First-principles data

* monoclinic Zr₃Ta₅N₆ [C2/m]: BEEF-vdW density of states N(E) averaged over approximately E_F ± 0.4 eV 0.463 states/eV per atom
* In5GaTe8 [I-4], -1.5% uniaxial strain along [001]: PBEsol density of states N(E) averaged over approximately E_F ± 0.4 eV 0.280 states/eV per atom, E(ε) − E(0) 0.716 meV/atom, axial stress under uniaxial loading (tensile positive) -0.487 GPa
* Hf4NbS8Te2 [P3m1], +2% uniaxial strain along [11-20]: HSE06 density of states N(E) averaged over approximately E_F ± 0.4 eV 0.249 states/eV per atom
* orthorhombic AgCuHgSnSe₄ [Aem2]: MS0 density of states N(E) averaged over approximately E_F ± 0.4 eV 0.227 states/eV per atom
* trigonal V₂Pt₃S₆Se₄ [P3m1]: rev-vdW-DF2 density of states N(E) averaged over approximately E_F ± 0.4 eV 0.430 states/eV per atom, spin polarization ratio near the Fermi energy 58.64 %, largest atomic spin magnetic moment 1.284 μB
* triclinic Ba₂MnNiAs₂N [P1], spins up-up-down: optB86b-vdW density of states N(E) averaged over approximately E_F ± 0.4 eV 0.522 states/eV per atom, spin polarization ratio near the Fermi energy 2.65 %, largest atomic spin magnetic moment 1.463 μB
* Sc3Hf2TaIr6 [Cmmm]: r²SCAN density of states N(E) averaged over approximately E_F ± 0.4 eV 0.604 states/eV per atom, Hill shear modulus 78.66 GPa, Young's modulus (Voigt–Reuss–Hill average) 206.5 GPa, Poisson's ratio from the Hill-averaged bulk and shear moduli 0.313, speed of sound (longitudinal, polycrystalline) 4.384 km s⁻¹, shear sound speed (polycrystalline) 2.289 km s⁻¹
* TaMo15 [Pm-3m], +1.5% biaxial strain in the (001) plane, other dimensions held: r²SCAN density of states N(E) averaged over approximately E_F ± 0.4 eV 0.578 states/eV per atom, ⟨σ_∥⟩ (tension positive) 9.187 GPa
* monoclinic ZrW₂MoSe₃S₅ [Pm], +1% uniaxial strain along [100]: optB88-vdW density of states N(E) averaged over approximately E_F ± 0.4 eV 0.299 states/eV per atom
* rhombohedral Ti₂NbCo₆Ni₃ [R3m]: SCAN density of states N(E) averaged over approximately E_F ± 0.4 eV 0.907 states/eV per atom
* orthorhombic SrCaIr₂In₈ [Pmm2]: optB88-vdW density of states N(E) averaged over approximately E_F ± 0.4 eV 0.292 states/eV per atom
* CrPd9Au2 [I4/mmm], I4/mmm order with 67% unlike pairs: r²SCAN (remark: doubtful) density of states N(E) averaged over approximately E_F ± 0.4 eV 1.235 states/eV per atom, spin polarization ratio near the Fermi energy 5.71 %, largest atomic spin magnetic moment 0.204 μB, E − E(P4/mmm ordering) 124.1 meV/atom
* trigonal Al₃B₅N₅As₃ [P3m1]: SCAN density of states N(E) averaged over approximately E_F ± 0.4 eV 0.272 states/eV per atom
* tetragonal Ta₂WFe [P4/mmm], no spin: HISS density of states N(E) averaged over approximately E_F ± 0.4 eV 0.244 states/eV per atom
* orthorhombic Pd₅Al [Pmmn]: r²SCAN density of states N(E) averaged over approximately E_F ± 0.4 eV 0.792 states/eV per atom, Hill shear modulus 41.23 GPa, Young's modulus (Voigt–Reuss–Hill average) 115.1 GPa, Poisson's ratio from the Hill-averaged bulk and shear moduli 0.396, speed of sound (longitudinal, polycrystalline) 4.749 km s⁻¹, shear sound speed (polycrystalline) 1.974 km s⁻¹
* hexagonal Zr₃NiLiCuAl₃ [P6̄2c]: vdW-DF2 density of states N(E) averaged over approximately E_F ± 0.4 eV 0.664 states/eV per atom